Simulation summary

Tl2ZrO3 in Pnma
functional: DFT (r2SCAN)
total magnetic moment per atom: 0.0 μ_B/atom

film of cubic Ir(111) on trigonal HfS$_{2}$(0001)
functional: r2SCAN+rVV10
shortest interatomic distance across the interface: 2.33 Å
interface dipole (ID): 0.317 eV

film of cubic GaAs(110) on rhombohedral InF$_{3}$(01-12)
functional: r2SCAN+rVV10
ideal work of separation: 0.838 J/m2
shortest interatomic distance across the interface: 1.90 Å
interface dipole (ID): -0.386 eV

orthorhombic Rb$_{2}$PtS$_{2}$(001)/rhombohedral Al$_{2}$O$_{3}$(11-23)
functional: r2SCAN+rVV10 with HSE06 band edges
valence band discontinuity ΔE$_{v}$ (positive if higher in the film): 1.98 eV
conduction band discontinuity ΔE$_{c}$ (positive if higher in the film): -3.81 eV

film of cubic LaZn(110) on cubic TiN(100), coincidence cell 2
functional: r2SCAN+rVV10
ideal work of separation: 1.66 J/m2
shortest interatomic distance across the interface: 2.11 Å
contact potential across the interface: 0.285 eV

film of cubic ThN(100) on tetragonal WSi$_{2}$(001)
functional: r2SCAN+rVV10
ideal work of separation: 2.57 J/m2
shortest interatomic distance across the interface: 2.90 Å
contact potential across the interface: -1.97 eV

Ru$_{2}$Si/InAlAs$_{2}$(110) interface
functional: DFT (r2SCAN)
interfacial energy: 1.16 J/m2

film of cubic GaN(110) on cubic BaF$_{2}$(110)
functional: r2SCAN+rVV10
ideal work of separation: 1.11 J/m2
shortest interatomic distance across the interface: 2.13 Å
interface dipole (ID): 3.42 eV

GaSb/In$_{0.3125}$Al$_{0.6875}$As$_{0.6875}$Sb$_{0.3125}$ heterojunction, (001) orientation, at the in-plane lattice constant of GaSb
functional: HSE06+SOC
conduction band discontinuity ΔE$_{c}$ (positive if higher in the second layer): 0.0333 eV
valence band discontinuity ΔE$_{v}$ (positive if higher in the first layer): 0.543 eV
calculated bandgap of the first layer: 0.589 eV
calculated bandgap of the second layer: 1.17 eV

BiOCl/ZnPS$_{3}$ van der Waals heterostructure
functional: r2SCAN+rVV10
interfacial binding energy (E$_{b}$): 12.4 meV/Å²
vertical distance between the layers: 3.36 Å
interfacial dipole shift: -0.0150 eV

hexagonal MoP(10-10) on tetragonal Ca$_{4}$As$_{2}$O(001)
functional: r2SCAN+rVV10 with HSE06 band edges
remark: this method failed a lab check: a barrier's change between two metals on one substrate
n-type Schottky barrier height: 1.29 eV
p-type Schottky barrier height: 0.566 eV

I4/m Hf5Te4(110) on P-3m1 La2O2S(0001)
functional: r2SCAN+rVV10
remark: this method failed a lab check: work of separation
ideal work of separation: 1.07 J/m2